At the DFT-PBEsol level, the (10-10) surface of EuHgPb (P63mc) (8.6 Å film) shows a net magnetization of 2.38 μ_B/atom. At the r²SCAN+D3(BJ) level, MgAl2Se4 (R-3m) shows an atomic volume of 23.8 Å^3/atom. According to vdW-DF2, a thin film exposing the (001) face of LaZn2In (ca. 8 Å thick, in the ordered crystal's own setting) has a workfunction of 3.43 eV. According to PBEsol+SOC, a thin film exposing the (0001) face of CoPd (approx. thickness: 8 Å, orientation: {111} (parent cubic basis), substitution: Pt for outermost Pd) has a net magnetization of 1.00 μ_B/atom. At the hybrid DFT (HSE06) level, a thin film exposing the (001) face of Nb2VC2 (ca. 11 Å thick, in the ordered crystal's own setting) shows a workfunction of 3.04 eV. According to rVV10, the (110) surface of Mg2Rh (I4/mmm) (6.7 Å thick layer) has a workfunction of 4.17 eV. At the DFT (r2SCAN) level, V_K^0 in KMnF2Cl2 (C2/m) (cell size N_atoms = 24) (remark: not the ground state) shows a total magnetization of the cell of 15 Bohr magnetons and a largest atomic spin magnetic moment of 3.253 Bohr magnetons. At the MS2 level, the (0001) surface of trigonal Te (P3121) (11.9 Å film) shows an ionization energy of 5.26 eV. When Te (P3121) is measured, the ionisation energy is 4.9 eV (photoemission threshold). According to HSE06+D3(BJ), Bi_Te (site 4 of 4) in HfSnTe4 (Cmc2_1) (1 out of 24) has a substitution energy of 0.99 eV. According to DFT-PBEsol, Hg_Ga (site 1 of 5) in Ga5Al2As5Sb2 (P1) (1 out of 10) (remark: doubtful) has a substitution energy of 1.13 eV. At the hybrid DFT (HSE06) level, V_Zr^0 (site 2 of 2) in Zr4SnC2Se (P-6m2) (cell size N_atoms = 32) (remark: doubtful) shows a density of electronic states g(E) within roughly 0.4 eV on either side of the Fermi level of 0.220 states/eV per atom. According to hybrid DFT (HSE06), a thin film exposing the (110) face of ZrTiCoPd (film thickness ~8 Å, plane indexed on the ordered lattice, Fe replacing the outermost Co atoms) has a density of electronic states g(E) within roughly 0.2 eV on either side of the Fermi level of 0.489 states/eV per atom. According to hybrid DFT (HSE06), the (10-10) surface of In2AlAs3 (P-3m1) (16.9 Å thick layer) has a density of electronic states g(E) within roughly 0.2 eV on either side of the Fermi level of 0.293 states/eV per atom. At the SOGGA level, As_Bi in Pd2BiTe3 (P-3m1) (1 out of 6) shows a density of electronic states g(E) within roughly 0.4 eV on either side of the Fermi level of 0.458 states/eV per atom. At the DFT (LDA) level, the (010) surface of Y6CSe3S2 (C2/m) (17.4 Å thick layer) shows a workfunction of 3.19 eV. According to hybrid DFT (HSE06), CdHgGeSiP4 (I-4) has a G_VRH of 43.40 GPa, an aggregate Young's modulus Y (VRH) of 110.1 GPa, a c11 of 122.7 GPa, a c12 of 58.16 GPa, a c13 of 61.07 GPa and a c33 of 108.9 GPa. According to hybrid DFT (HSE06), RbK7H2Cl2Br4 (Cm) has a volumetric mass density of 2.334 g/cc, a nearest-neighbor distance averaged over all atoms of 3.130 angstrom, a unit cell dimension a of 15.72 angstrom, a length of lattice vector b of 9.128 angstrom, a c-axis length of 9.141 angstrom and an angle β between the conventional lattice vectors a and c of 125.3 deg. At the DFT (r2SCAN) level, ScZrTiAl (P4/nmm) shows a unit cell dimension a of 4.196 angstrom and a c-axis length of 8.936 angstrom. According to DFT (LDA), S_P (site 3 of 3) in CuSi2P3 (Cc) (1 out of 18) has a calculated maximum bandgap in the neighbourhood of the Fermi energy of 0.303 eV and a calculated HOMO-LUMO gap of 0.000 eV. According to GFN1-xTB (tight binding), V_S^0 (next to 2 Mo and 1 Nb) in NbMoS2Se2 (Pmm2) (cell size N_atoms = 24) has a density of electronic states g(E) within roughly 0.4 eV on either side of the Fermi level of 0.885 states/eV per atom. According to DFT-PBEsol, the (101) surface of Y2SiS (I4_1/amd) (10.1 Å thick layer) has a workfunction of 3.96 eV. According to rev-vdW-DF2, I_Te (site 5 of 5) in Bi2Sb2STe5 (Cm) (1 out of 15) has a calculated maximum bandgap in the neighbourhood of the Fermi energy of 0.342 eV and a calculated HOMO-LUMO gap of 0.000 eV. According to hybrid DFT (HSE06), the (101) surface of Hf4RhCu (P4/mmm) (12.2 Å thick layer) has a density of electronic states g(E) within roughly 0.2 eV on either side of the Fermi level of 0.575 states/eV per atom. According to hybrid DFT (HSE06), the (11-20) surface of RbNaHgF6 (P312) (8.8 Å thick layer) (remark: doubtful: the cells may differ in a second way, such as a distortion that only some of them made, so their differences needn't come from the stated change) has a calculated electronic band gap of 0.26 eV.